Calculated properties

Calculations on Bi$_{16}$Ti$_{15}$SnO$_{56}$ (P$\bar{1}$) with HSE06 yield a computed electronic band gap of 3.78 eV.
With r2SCAN+D4, we obtain for rhombohedral dibismuth tritelluride (R$\bar{3}$m) an energy per unit area required to peel a layer from the bulk of 15.6 meV/Å².
Calculations on LiBiSi$_2$O$_6$ (C2/c) with r2SCAN yield a D$_{calc}$ of 5.25 g/cm3, a decomposition energy (negative if stable) of 27 meV/atom and an E$_{coh}$ of 5.51 eV per atom.
With r2SCAN+rVV10, we obtain for calcium metagermanate(130) (Cmcm) a semilocal EA of 1.61 eV and a semilocal ionisation potential IP = E$_{vac}$ − E$_V$ of 5.09 eV.